DFT results

| Crystal | Symmetry | Method | D(E) averaged from about 0.2 eV below to about 0.2 eV above EF [states/eV per atom] |
|---|---|---|---|
| Au8S | F-43m, No. 216 | DFT-LDA | 0.151 |
| MoSnTe4 | P2/m, No. 10 | r²SCAN+rVV10 | 0.597 |